{"formula": "C-adsorbed RuSi(110) (CsCl-type, mixed Ru/Si termination)", "case": "in-plane cell area 0.97 nm²", "xc": "r2SCAN+rVV10//rev-vdW-DF2", "remark": "not checked against measurements", "mean formation energy per adsorbate at 1.0 per nm², against CH4(g) and H2(g) [eV]": 2.30, "mean formation energy per adsorbate at 4.1 per nm², against CH4(g) and H2(g) [eV]": 2.52}
{"formula": "C5H5 adsorbed on the Hf/N-terminated HfN(100) surface", "case": "in-plane cell area 1.54 nm²", "xc": "RPBE//rev-vdW-DF2", "remark": "not checked against measurements; the program warned about an electronic state", "mean formation energy per adsorbate at 3.2 per nm², against CH4(g) and H2(g) [eV]": 5.97, "mean formation energy per adsorbate at 3.9 per nm², against CH4(g) and H2(g) [eV]": 6.31, "mean formation energy per adsorbate at 4.5 per nm², against CH4(g) and H2(g) [eV]": 6.56}
{"formula": "N(CH3)2 adlayer on the Mo(321) surface", "case": "in-plane cell area 1.11 nm²", "xc": "optB88-vdW//rev-vdW-DF2", "remark": "a forced packing, past saturation", "Ē_f per adsorbate (θ = 7.2 nm⁻², zero of energy: CH4(g), NH3(g), H2(g)) [eV]": 1.47, "Ē_f per adsorbate (θ = 8.1 nm⁻², zero of energy: CH4(g), NH3(g), H2(g)) [eV]": 2.03}
{"formula": "adlayer of NiCp on Ni/Si-terminated NiSi(111)", "case": "in-plane cell area 1.16 nm²", "xc": "r2SCAN+rVV10//rev-vdW-DF2", "remark": "not checked against measurements; a forced packing, past saturation", "average formation energy per adsorbate at a coverage of 5.2 nm⁻², relative to bulk Ni and gas-phase CH4 and H2 [eV]": 6.10}
{"formula": "C adlayer on the Co(0001) surface", "case": "in-plane cell area 0.85 nm²", "xc": "rev-vdW-DF2", "remark": "not checked against measurements; lies above a mixture of thinner and denser layers in rev-vdW-DF2", "mean formation energy per adsorbate at 4.7 per nm², against CH4(g) and H2(g) [eV]": 1.87}
{"formula": "an adlayer of SiH on Si-terminated HfSi(210) (axes b < c < a)", "case": "1.07 nm² cell", "xc": "RPBE//rev-vdW-DF2", "remark": "not checked against measurements", "mean formation energy per adsorbate at 14.0 per nm², against SiH4(g) and H2(g) [eV]": 0.14, "mean formation energy per adsorbate at 15.0 per nm², against SiH4(g) and H2(g) [eV]": 0.22}
{"formula": "atomic Cl adlayer on Si-terminated NiSi2(111)", "case": "in-plane cell area 1.15 nm²", "xc": "optB88-vdW//rev-vdW-DF2", "remark": "not checked against measurements; the surface itself rearranges; may be far too high, as forms that rebuild the surface were set aside", "adsorbate formation energy averaged over the layer, 12.2 nm⁻², with the chemical potential set by Cl2(g) [eV]": -1.52, "adsorbate formation energy averaged over the layer, 13.0 nm⁻², with the chemical potential set by Cl2(g) [eV]": -1.36}
{"formula": "an adlayer of SiCl on Si-terminated C54-TiSi2(111)", "case": "1.36 nm² cell", "xc": "r2SCAN+rVV10//rev-vdW-DF2", "remark": "not checked against measurements", "Ē_f per adsorbate (θ = 0.7 nm⁻², zero of energy: SiH4(g), HCl(g), H2(g)) [eV]": -0.91, "Ē_f per adsorbate (θ = 7.3 nm⁻², zero of energy: SiH4(g), HCl(g), H2(g)) [eV]": -1.19}
{"formula": "an adlayer of atomic Ti on N/Ti-terminated TiN(100)", "case": "1.07 nm² cell", "xc": "r2SCAN+rVV10//rev-vdW-DF2", "remark": "not checked against measurements; may include the slab's own magnetism", "integral formation energy per adsorbate at 11.2 nm⁻², Ti(s) reference [eV]": 0.02, "integral formation energy per adsorbate at 14.0 nm⁻², Ti(s) reference [eV]": 0.17}
{"formula": "an adlayer of CHC on Mo/Si-terminated tetragonal MoSi2(110)", "case": "1.25 nm² cell", "xc": "r2SCAN+rVV10//rev-vdW-DF2", "remark": "not checked against measurements; the surface itself rearranges", "mean formation energy per adsorbate at 5.6 per nm², against CH4(g) and H2(g) [eV]": 3.57, "mean formation energy per adsorbate at 6.4 per nm², against CH4(g) and H2(g) [eV]": 3.78, "mean formation energy per adsorbate at 8.8 per nm², against CH4(g) and H2(g) [eV]": 4.13}
{"formula": "adsorbed layer of Cl atoms on Al/Ir-terminated IrAl(110)", "case": "in-plane cell area 1.02 nm²", "xc": "optB88-vdW//rev-vdW-DF2", "remark": "not checked against measurements", "adsorbate formation energy averaged over the layer, 1.0 nm⁻², with the chemical potential set by Cl2(g) [eV]": -1.89, "adsorbate formation energy averaged over the layer, 2.9 nm⁻², with the chemical potential set by Cl2(g) [eV]": -1.95, "adsorbate formation energy averaged over the layer, 4.9 nm⁻², with the chemical potential set by Cl2(g) [eV]": -1.96, "adsorbate formation energy averaged over the layer, 5.9 nm⁻², with the chemical potential set by Cl2(g) [eV]": -1.97, "adsorbate formation energy averaged over the layer, 6.8 nm⁻², with the chemical potential set by Cl2(g) [eV]": -1.94, "adsorbate formation energy averaged over the layer, 7.8 nm⁻², with the chemical potential set by Cl2(g) [eV]": -1.92}
{"formula": "an adlayer of atomic P on Al-terminated θ-CuAl2(001)", "case": "1.46 nm² cell", "xc": "rev-vdW-DF2", "remark": "not checked against measurements; lies above a mixture of thinner and denser layers in rev-vdW-DF2", "mean formation energy per adsorbate at 2.7 per nm², against PH3(g) and H2(g) [eV]": -1.46}
{"formula": "CN on Si-terminated t-WSi2(112)", "case": "in-plane cell area 1.24 nm²", "xc": "optB88-vdW//rev-vdW-DF2", "remark": "not checked against measurements; the surface itself rearranges; lies above a mixture of thinner and denser layers in rev-vdW-DF2", "Ē_f per adsorbate (θ = 6.4 nm⁻², zero of energy: CH4(g), NH3(g), H2(g)) [eV]": 2.45, "Ē_f per adsorbate (θ = 8.0 nm⁻², zero of energy: CH4(g), NH3(g), H2(g)) [eV]": 2.50}
{"formula": "an adlayer of SiF on Pt(111)", "case": "1.29 nm² cell", "xc": "RPBE//rev-vdW-DF2", "remark": "the surface itself rearranges; may be far too high, as forms that rebuild the surface were set aside", "Ē_f per adsorbate (θ = 7.8 nm⁻², zero of energy: HF(g), SiH4(g), H2(g)) [eV]": -2.51}
{"formula": "CH3O adlayer on Si-terminated TaSi2(10-12)", "case": "in-plane cell area 1.53 nm²", "xc": "r2SCAN+rVV10//rev-vdW-DF2", "remark": "not checked against measurements; the surface itself rearranges; may be far too high, as forms that rebuild the surface were set aside", "Ē_f per adsorbate (θ = 11.8 nm⁻², zero of energy: CH4(g), H2O(g), H2(g)) [eV]": 0.49, "Ē_f per adsorbate (θ = 13.1 nm⁻², zero of energy: CH4(g), H2O(g), H2(g)) [eV]": 0.71, "Ē_f per adsorbate (θ = 13.8 nm⁻², zero of energy: CH4(g), H2O(g), H2(g)) [eV]": 1.00}
{"formula": "an adlayer of TaCp on Al-terminated Al3Ta(110)", "case": "1.86 nm² cell", "xc": "r2SCAN+rVV10//rev-vdW-DF2", "remark": "not checked against measurements; the program warned about an electronic state", "average formation energy per adsorbate at a coverage of 3.8 nm⁻², relative to bulk Ta and gas-phase CH4 and H2 [eV]": 5.53}
{"formula": "N(CH3)2 adlayer on Al-terminated Al3Ti(110)", "case": "in-plane cell area 1.4 nm²", "xc": "optB88-vdW//rev-vdW-DF2", "remark": "not checked against measurements; lies above a mixture of thinner and denser layers in rev-vdW-DF2", "Ē_f per adsorbate (θ = 5.0 nm⁻², zero of energy: CH4(g), NH3(g), H2(g)) [eV]": 1.09}
{"formula": "CH2CHCH2 adsorbed on Al/Ni-terminated NiAl(110)", "case": "in-plane cell area 0.94 nm²", "xc": "optB88-vdW//rev-vdW-DF2", "remark": "not checked against measurements", "mean formation energy per adsorbate at 1.1 per nm², against CH4(g) and H2(g) [eV]": 2.88, "mean formation energy per adsorbate at 2.1 per nm², against CH4(g) and H2(g) [eV]": 2.98, "mean formation energy per adsorbate at 3.2 per nm², against CH4(g) and H2(g) [eV]": 3.02, "mean formation energy per adsorbate at 4.3 per nm², against CH4(g) and H2(g) [eV]": 3.03, "mean formation energy per adsorbate at 5.3 per nm², against CH4(g) and H2(g) [eV]": 3.28, "mean formation energy per adsorbate at 8.5 per nm², against CH4(g) and H2(g) [eV]": 3.72}
{"formula": "atomic Cl adlayer on Al-terminated RuAl(100)", "case": "in-plane cell area 1.07 nm²", "xc": "r2SCAN+rVV10//rev-vdW-DF2", "remark": "not checked against measurements", "adsorbate formation energy averaged over the layer, 0.9 nm⁻², with the chemical potential set by Cl2(g) [eV]": -2.89, "adsorbate formation energy averaged over the layer, 3.7 nm⁻², with the chemical potential set by Cl2(g) [eV]": -2.74, "adsorbate formation energy averaged over the layer, 5.6 nm⁻², with the chemical potential set by Cl2(g) [eV]": -2.65, "adsorbate formation energy averaged over the layer, 7.4 nm⁻², with the chemical potential set by Cl2(g) [eV]": -2.58, "adsorbate formation energy averaged over the layer, 9.3 nm⁻², with the chemical potential set by Cl2(g) [eV]": -2.36, "adsorbate formation energy averaged over the layer, 10.2 nm⁻², with the chemical potential set by Cl2(g) [eV]": -2.19}
{"formula": "SiF adlayer on Si-terminated CoSi2(111)", "case": "in-plane cell area 1.12 nm²", "xc": "rev-vdW-DF2", "remark": "not checked against measurements", "Ē_f per adsorbate (θ = 11.7 nm⁻², zero of energy: HF(g), SiH4(g), H2(g)) [eV]": -1.36}
{"formula": "CHC adsorbed on Co/Si-terminated CoSi(100)", "case": "in-plane cell area 1.17 nm²", "xc": "r2SCAN+rVV10//rev-vdW-DF2", "remark": "not checked against measurements; the slab's lower magnetic state isn't used", "mean formation energy per adsorbate at 0.9 per nm², against CH4(g) and H2(g) [eV]": 3.51, "mean formation energy per adsorbate at 1.7 per nm², against CH4(g) and H2(g) [eV]": 3.51, "mean formation energy per adsorbate at 2.6 per nm², against CH4(g) and H2(g) [eV]": 3.46, "mean formation energy per adsorbate at 4.3 per nm², against CH4(g) and H2(g) [eV]": 3.51, "mean formation energy per adsorbate at 5.1 per nm², against CH4(g) and H2(g) [eV]": 3.51}
{"formula": "an adlayer of hfac on Ir(111)", "case": "1.61 nm² cell, hfac: hexafluoroacetylacetonate", "xc": "optB88-vdW//rev-vdW-DF2", "remark": "not checked against measurements; a forced packing, past saturation", "coverage-dependent average formation energy per adsorbate, θ = 3.7 nm⁻², relative to H2O, CH4, HF and H2 in the gas phase [eV]": 9.36}
{"formula": "Si adlayer on the Ru(10-11) surface", "case": "in-plane cell area 0.93 nm²", "xc": "rev-vdW-DF2", "mean formation energy per adsorbate at 1.1 per nm², against SiH4(g) and H2(g) [eV]": -2.08, "mean formation energy per adsorbate at 4.3 per nm², against SiH4(g) and H2(g) [eV]": -1.94, "mean formation energy per adsorbate at 7.6 per nm², against SiH4(g) and H2(g) [eV]": -1.65, "mean formation energy per adsorbate at 9.7 per nm², against SiH4(g) and H2(g) [eV]": -1.48, "mean formation energy per adsorbate at 11.9 per nm², against SiH4(g) and H2(g) [eV]": -1.36, "mean formation energy per adsorbate at 15.1 per nm², against SiH4(g) and H2(g) [eV]": -1.23}
{"formula": "CHC adsorbed on Al/Sc-terminated Al3Sc(111)", "case": "in-plane cell area 1.16 nm²", "xc": "rev-vdW-DF2", "remark": "not checked against measurements; the surface itself rearranges; may be far too high, as forms that rebuild the surface were set aside", "mean formation energy per adsorbate at 10.3 per nm², against CH4(g) and H2(g) [eV]": 3.67}